Computed values

rhombohedral Sc2InGaO6 [R3], -3% axial strain along [0001] at fixed cross-section; SevenNet-0 (machine-learned potential); elastic strain energy: 7.710 meV atom⁻¹; uniaxial stress (tension positive): -7.032 GPa